According to PBE, a (100) film of Pt3Au2Cu (about 9 Å thick (on the ordered crystal's own axes), with Ag for the outermost Au) has a mean NN distance of 2.690 Å, a distance between the outermost atomic planes of 7.335 Å and a first-neighbor distance from a substitutional site to the film's host atoms of 2.722 Å. According to PBE, an orthorhombic Ta2O5(010) slab in No. 59 (6.5 Å thick film) has a conduction band minimum below the vacuum level of 3.54 eV. Experiment gives Ta2O5 (phase not stated) an electron affinity of 3.3 eV. At the PBEsol level, a freestanding sheet of SnPtS2Se2 shows a VBM depth below vacuum of 5.43 eV. According to PBEsol, an orthorhombic ordered W0.5Mo0.5N(100) slab in No. 44 (4.3 Å thick film) has a work function φ of 4.33 eV. At the PBE+D3(BJ) level, a freestanding sheet of hexagonal ordered In0.5Ga0.5Se in No. 186 (1L) (remark: doubtful) shows a VBM depth below vacuum of 5.86 eV. According to PW91, a trigonal ordered ZnSe0.5Te0.5(11-20) slab in No. 156 (6.1 Å thick film) has a VBM depth below vacuum of 5.60 eV. According to MACE-MPA-0 (machine-learned potential), the (0001) surface of SnO2 in P3121 (10.4 Å film) has a specific surface energy of 0.35 J/m². According to SevenNet-l3i5 (machine-learned potential), Ru2CoNi3Al6 in Cmmm (remark: without LO-TO splitting) has a top zone-centre optical mode of 350 cm⁻¹. At the r2SCAN+rVV10 level, an orthorhombic CrB4(110) slab in No. 71 (4.8 Å thick film) (remark: doubtful) shows a DOS near EF (about ±0.2 eV) of 0.490 states/eV per atom. According to PBEsol, a gallium-on-magnesium substitution in kieserite-type MgH2SeO5 in No. 15 (substituted fraction x = 1/4) has a unit-cell edge length a of 6.871 Å, a length of lattice vector b of 8.220 Å, a cell length c of 7.638 Å, a mean dopant-site bond length (CN = 6) of 2.035 Å and a lattice volume change on a per-atom basis of 0.188 %. At the PET-OMAD-S (machine-learned potential) level, a wolframite-type MgWO4(001) slab in No. 13 (7.5 Å thick film) shows a specific surface energy of 1.30 J/m². At the rigid-ion Morse (force field) level, orthorhombic Ba2SnTiO6 in No. 38 (remark: doubtful) shows a volume per atom of 13.4 A^3/atom. At the r2SCAN level, the (100) surface of ZrTiSi2 in Pmn21 (5.5 Å film) shows a work function φ of 3.88 eV. At the LDA level, a freestanding sheet of Bi6Te6SeS2 shows a conduction band minimum below the vacuum level of 4.90 eV. At the PBEsol level, an orthorhombic ordered PtGe0.5Si0.5(010) slab in No. 26 (6.0 Å thick film) shows a specific surface energy of 1.93 J/m². At the PBE level, a lutetium-on-barium substitution in orthorhombic KBa2AsBr2 in No. 38 (substituted fraction x = 1/8) (remark: doubtful: the moment doesn't fit the electron count, so bands are partly filled on this k-mesh) shows a net spin magnetic moment per cell of 0.667 μB and a largest atomic spin magnetic moment of 0.106 μB. At the PBE+D3(BJ) level, triclinic In2AlGa2As5 in No. 1 (remark: doubtful: it includes the strain energy of another functional's geometry) shows an enthalpy of mixing ΔH_mix from the C2 end members In2Ga3As5 and In2Al3As5 of 0.963 meV per atom. At the LDA level, monoclinic NaSc2AgO4 in No. 12 shows a hole effective mass (harmonic mean over directions) of 1.856 mₑ. According to r2SCAN, a B19 WIr(100) slab (13.3 Å thick film) has a specific surface energy of 2.81 J/m². According to revPBE+D3(BJ), MgZnO2 in P4/mmm has a volume per atom of 9.6 A^3/atom. At the LDA level, a tetragonal Cd(001) slab in No. 139 (13.0 Å thick film) (remark: doubtful: it includes the strain energy of another functional's geometry) shows a specific surface energy of 1.06 J/m². Measurements on Cd (phase not stated) find a mean surface energy of 0.67 J/m² (573 K). At the PBEsol level, HfGeO4 in Cmmm shows an electron effective mass m* of 0.35 mₑ. According to rev-vdW-DF2, a phosphorus-on-silicon substitution (next to 4 Si) in tetragonal Si3C in No. 115 (1-in-24 doping, with +1.2% equibiaxial strain parallel to (001)) has a DOS near EF (about ±0.4 eV) of 0.095 states/eV per atom. According to HSE06@PBE, an orthorhombic Cd3S2Se(010) slab in No. 44 (12.6 Å thick film) has a theoretical direct band gap of 2.068 eV.